Relaxed structures from a DFT study of the recoil ejection of Cl from the surface of a rearranged form of amorphous Si3N4 with NH2 and NH, then modified (added HCl: 0.9 per nm²)

They can include metastable forms, forms that only their symmetry keeps from distorting, and reference structures, such as a clean host or a free molecule. Many lattices were held, and may come from another functional. Learned potentials proposed many of the starting structures, and made any amorphous part.

A slab (1 Cl, 29 H, 46 N and 31 Si atoms), relaxed in r2SCAN with the first 39 atoms held:
107
Lattice="10.7284 0 0 0.5929 10.8538 0 0 0 23.6" pbc="T T F"
H 2.188 4.547 2
H 5.754 2.33 2.18
H 10.494 4.261 2.169
H 3.997 7.335 2.398
H 6.981 8.052 2.417
H 3.483 2.948 2.589
H 6.258 10.457 2.727
H 5.228 4.859 2.786
Si 1.007 4.577 2.898
H 1.956 8.568 3.009
H 10.335 1.802 3.179
N 3.734 6.919 3.282
Si 5.192 1.868 3.478
N 3.711 2.662 3.536
N 8.811 6.255 3.483
H 2.967 10.382 3.474
N 5.474 0.144 3.553
H 8.732 0.884 3.606
H 11.187 8.916 3.608
N 0.959 6.191 3.706
Si 7.428 7.49 3.714
N 8.138 0.096 3.828
Si 4.791 5.75 3.882
Si 2.231 7.385 3.867
N 10.335 8.554 4.019
N 1.193 3.546 4.276
Si 10.277 6.88 4.401
N 3.258 10.443 4.433
Si 10.619 2.415 4.501
N 6.178 6.616 4.522
Si 6.697 0.455 4.707
N 6.376 2.136 4.84
Si 2.889 3.427 4.774
Si 9.291 9.658 4.783
Si 8.696 4.95 4.914
N 7.897 8.588 4.904
N 9.094 3.269 4.985
N 3.942 4.813 5.137
N 2.371 7.853 5.543
Si 2.072 0.796 5.538
N 0.406 1.122 5.474
Si 3.361 9.268 5.648
Si 7.547 3.019 5.844
N 9.826 5.959 5.782
N 7.264 4.735 5.885
N 2.992 2.181 5.983
Si 6.638 8.965 6.052
Si 6.424 6.196 6.213
N 4.926 8.882 6.175
N 9.8 10.325 6.358
N 7.198 10.552 6.382
Si 4.003 5.017 6.849
N 2.578 10.42 6.762
Si 10.708 0.102 6.96
Si 2.017 7.054 7.144
N 6.954 7.626 7.123
N 5.016 6.284 7.236
N 8.155 2.507 7.383
N 2.43 5.363 7.387
Si 10.126 5.737 7.43
H 5.316 0.654 7.547
N 4.709 3.621 7.489
Si 3.659 2.299 7.585
Si 8.539 10.289 7.551
Si 4.78 7.981 7.69
N 10.741 4.165 7.808
N 0.44 7.05 7.809
N 4.524 0.938 8.143
Si 9.783 2.773 8.134
N 3.059 8.068 8.099
N 0.085 1.383 8.163
H 5.277 3.735 8.336
Si 2.394 9.643 8.324
N 0.74 9.686 8.276
N 8.734 5.936 8.398
Si 1.606 4.274 8.49
Si 7.896 7.408 8.54
N 8.883 8.785 8.455
N 2.394 2.726 8.69
Si 10.536 8.384 8.733
N 7.588 0.427 8.912
Si 7.596 2.132 9.007
N 5.301 9.098 8.955
H 8.647 5.258 9.153
Si 1.414 1.423 9.329
Si 4.708 10.659 9.339
N 2.978 10.784 9.456
N 8.989 2.881 9.672
H 5.849 8.641 9.699
N 6.273 2.87 9.803
H 8.128 10.736 9.766
H 5.436 2.339 10.007
N 1.409 4.838 10.108
N 7.031 7.282 10.051
H 6.505 6.421 10.175
H 0.726 5.572 10.274
N 10.668 7.924 10.4
H 9.485 2.528 10.487
H 6.555 3.431 10.598
H 2.243 4.999 10.663
H 0.87 7.64 10.694
N 0.89 1.793 10.92
H 7.644 7.397 10.853
H 10.331 8.617 11.062
Cl 4.875 0.198 11.237
H 0.978 2.773 11.181
H 1.238 1.187 11.654
